* NaCrSi2O6 in C2/c: r2SCAN+U (remark: the magnetic order is undecided) magnetisation 0.33 T, lead of parallel spins over the best other order 0.0 meV per magnetic atom
* Ta24W7Fe in Fm-3m: r2SCAN meta-GGA magnetisation 0.00 T, size of the spin polarisation at Fermi level 0.00 %
* rhombohedral MgMnF6 in R-3, rhombohedral: r2SCAN+U (remark: the magnetic order is undecided) magnetisation 0.37 T, lead of parallel spins over the best other order 0.0 meV per magnetic atom
* antiperovskite Mn3ZnN in Pm-3m: r2SCAN meta-GGA (remark: the magnetic order is undecided) magnetisation 0.00 T, size of the spin polarisation at Fermi level 0.00 %, lead of parallel spins over the best other order -1 meV per magnetic atom